Calculated properties

hydroxylated β-Ga2O3(010) (5.8 terminal OH/nm², 5.8 bridging OH/nm²), C atom (in C2H5S; bonded to 3 H and C) of the adsorbed product of the step OH* + EtSH → SEt* + H2O, adsorbed at a surface density of 0.73 × 10¹⁴ per cm²
functional: PBEsol ΔSCF on r2SCAN+rVV10 geometries
remark: not checked against measurements; the product may have lower forms
core-level C 1s binding-energy shift (relative to C bonded to 3 H and C in gaseous EtSH): -1.16 eV

hydrogenated amorphous silicon carbonitride (SiCN:H) with 39% H (modelled as Si36N22C28H54), reaction Si-H + HBr → Si-Br + H2 of one molecule with one Si-H bond, at one 1.5 Å bond picked for a low transition state, with the attacked Si bonded to 1 H, 2 N and 1 C, and the leaving H to 1 Si
functional: PBE0-D3(BJ) on r2SCAN+rVV10 geometries
remark: barely checked against measurements; the glass is a bond-switching model; probably about 0.2 eV too low, to judge by coupled cluster on molecules
transition-state energy (relative to the free gas and the empty glass): 0.53 eV
activation barrier (from the molecule's lowest state beside the bond): 1.08 eV